With r²SCAN, we obtain for D019 WCo3 (P63/mmc) (ε_[0001] = -1%, uniaxial) a lattice parameter a of 5.062 Å, a length of lattice vector c of 4.068 Å, a density of 13.27 g/cm3, an avg. NN distance rNN of 2.483 Å, a shortest W–neighbor distance in the first coordination shell of 2.526 Å and a largest W–ligand distance in the first coordination shell of 2.531 Å. Experiment gives unstrained WCo3 (Ni3Sn type (D0_19), P63/mmc) a = 5.13, c = 4.13 Å (X-ray diffraction).